Computed values

L12 Pt3In in Pm-3m by PET-OMAD-S (machine-learned potential) (remark: without LO-TO splitting) → ω_max(Γ) 184 cm-1
Cs2BeO2 in I4/mmm by HSEsol → calculated smallest valence-to-conduction band gap at the same k-point 4.282 eV